Calculated properties

Task: estimate the DFT-r2SCAN result for cubic ScPtAgAl (F-43m, no. 216).
Answer: V/N 16.7 Å3/atom

Q: What does GFN1-xTB (tight binding) give for monoclinic PtNb2S4Se2 (C2/m, no. 12) (-2.4% biaxial strain in the (010) plane)?
A: The density of states within about 0.2 eV of the Fermi energy is 0.282 states/eV per atom.

Q: What does DFT (LDA) give for tetragonal ScPt2Si2 (I4/mmm, no. 139) (on the lattice of TbPt2Si2)?
A: The density of states within about 0.2 eV of the Fermi energy is 0.673 states/eV per atom.

Q: What does PET-OMAD-S (machine-learned potential) give for Nb3CAs (Cmcm)?
A: The bulk modulus K is 186 GPa.

Task: estimate the PET-OMat-S (machine-learned potential) result for tetragonal MnPb4S2Te3 (I4mm, no. 107) (remark: without LO-TO splitting).
Answer: highest-frequency Γ mode without LO–TO splitting 199 1/cm

Q: What does DFT-r2SCAN give for stibivanite (Sb2VO5) (C2/c) (spins alternating (001) planes)?
A: The theoretical bandgap is 1.67 eV.

Q: What does PET-OMat-S (machine-learned potential) give for cubic Ti3Sn (Pm-3m, no. 221) (-2.4% biaxial strain in the (110) plane)?
A: The strain energy Es is 13.17 meV per atom and the mean in-plane stress (negative in compression) is -5.082 GPa.

Task: estimate the DFT-PBEsol result for tetragonal Nb2Co2GaSb (I-42d, no. 122) (remark: doubtful).
Answer: electron band mass 0.26 m_e